{"compound": "the reaction MoOCl4* → MoCl4* + O* on Mo(110) precovered with 5.3 NH per nm²", "system": "1.12 nm² cell", "method": "r2SCAN+rVV10//rev-vdW-DF2", "remark": "the same calculation in rev-vdW-DF2 missed its lab check on clean surfaces' barriers; the layer rearranges into a higher form than its reference, and a lower one may exist", "energy of the transition state relative to the gas-phase reactant [eV]": -6.27, "energy of the transition state less that on the clean surface, both relative to the gas [eV]": 0.34}
{"compound": "reaction Ru(PhEt)(chd)* → Ru(cyclo[C(CH2CH2)CHCHCHCHCH])(chd)* + H* on Ru(10-15)", "system": "PhEt: ethylbenzene, chd: 1,3-cyclohexadiene", "method": "r2SCAN+rVV10//rev-vdW-DF2", "remark": "the same calculation in rev-vdW-DF2 missed its lab check", "energy of the transition state relative to the gas-phase reactant [eV]": -5.71}